BaSrLaO3 (space group C2/c, No. 15) was studied in HSE06 (remark: doubtful: it includes the strain energy of another functional's geometry), where its energy of mixing from Ba2LaO3 and Sr2LaO3 in the Immm structure equals 5.964 meV/atom.

BaSr3La2O6 (space group C2) was studied in HSE06 (remark: doubtful: it includes the strain energy of another functional's geometry), where its energy of mixing from Ba2LaO3 and Sr2LaO3 in the Immm structure equals 5.422 meV/atom.